First-principles data

Calculations on a (001)-oriented hafnium oxide surface (#12) (8.1 Å film) with WC yield an ionization potential (IP) of 8.12 eV.
Calculations on a Ca$_{\mathrm{Sr}}$ center in SrAgP (#194) (1 in 18) with vdW-DF-cx (remark: doubtful: it includes the strain energy of another functional's geometry) yield a substitution energy of 0.25 eV.
With HISS+SOC, we obtain for a (101)-oriented LaAgOSe surface (#129) (11.2 Å film) a theoretical E$_{gap}$ of 2.25 eV.
With GAM, we obtain for CsK$_{2}$Au$_{3}$C$_{6}$ (#12) a formation energy from the elements of 0.16 eV atom⁻¹.